Simulation summary

UCo$_{3}$Si$_{2}$ (space group C2/m, #12)
functional: r²SCAN+rVV10
shear modulus G: 96 GPa
E: 243 GPa

BaPdGe$_{2}$ (space group Cmcm, #63)
functional: r2SCAN
shear modulus G: 30 GPa
E: 79 GPa

HfZr$_{2}$N$_{2}$ (space group P$\bar{3}$m1, #164)
functional: r2SCAN
shear modulus G: 61 GPa
E: 167 GPa

TaNiB (space group Cmcm)
functional: r²SCAN+rVV10
shear modulus G: 168 GPa
E: 421 GPa

MgCuAs (space group Pnma, #62)
functional: r2SCAN
shear modulus G: 41 GPa
E: 106 GPa

PtIn$_{6}$Ge$_{2}$O$_{9}$ (space group Fm$\bar{3}$m, #225)
functional: r²SCAN+rVV10
shear modulus G: 57 GPa
E: 152 GPa

hR24-tungsten triboride
functional: r2SCAN
shear modulus G: 254 GPa
E: 594 GPa

Hg$_{8}$Cd$_{3}$WTe$_{8}$S$_{4}$ (space group Cm, #8)
functional: r2SCAN
shear modulus G: 11 GPa
E: 31 GPa

Heusler ScNi$_{2}$Al
functional: r²SCAN+rVV10
shear modulus G: 70 GPa
E: 181 GPa

Zr$_{3}$TaSi$_{2}$ (space group Fmm2, #42)
functional: r²SCAN+rVV10
shear modulus G: 112 GPa
E: 271 GPa

monoclinic manganese metavanadate
functional: r2SCAN
shear modulus G: 44 GPa
E: 110 GPa

Ni$_{3}$IrSi$_{2}$ (space group Pmc2$_{1}$, #26)
functional: r2SCAN
shear modulus G: 77 GPa
E: 208 GPa

Tl$_{2}$MgF$_{8}$ (space group C2/m, #12)
functional: r²SCAN+rVV10
shear modulus G: 33 GPa
E: 86 GPa

La$_{3}$Pd$_{2}$Cu$_{3}$ (space group P$\bar{6}$2m, #189)
functional: r²SCAN+rVV10
shear modulus G: 22 GPa
E: 59 GPa

Th$_{2}$Ir$_{2}$Si (space group C2/c, #15)
functional: r2SCAN
shear modulus G: 36 GPa
E: 99 GPa

Mn2Ge3O8 (space group C2/m)
functional: r²SCAN+U+rVV10
shear modulus G: 59 GPa
E: 158 GPa

BaBi$_{2}$O$_{6}$ (space group P$\bar{3}$1m, #162)
functional: r2SCAN
shear modulus G: 32 GPa
E: 84 GPa

ZnMnCl$_{4}$ (space group Cmcm, #63)
functional: r²SCAN+U+rVV10
shear modulus G: 15 GPa
E: 39 GPa

Fe$_{4}$BeSi$_{2}$B (space group I4/mcm, #140)
functional: r2SCAN
shear modulus G: 92 GPa
E: 236 GPa

ordered MgTe$_{0.8}$Se$_{0.2}$ (space group I$\bar{4}$, #82)
functional: r²SCAN+rVV10
shear modulus G: 14 GPa
E: 37 GPa

MgNi2Sb (space group Fm-3m)
functional: PBEsol
shear modulus G: 47 GPa
E: 125 GPa

Ce3HgO (space group Pm-3m)
functional: r²SCAN+rVV10
shear modulus G: 37 GPa
E: 94 GPa

Sc$_{3}$IrCu$_{2}$ (space group P$\bar{3}$m1, #164)
functional: r2SCAN
shear modulus G: 48 GPa
E: 127 GPa

AgMg$_{2}$AlS$_{4}$ (space group Pmn2$_{1}$, #31)
functional: r2SCAN
shear modulus G: 21 GPa
E: 56 GPa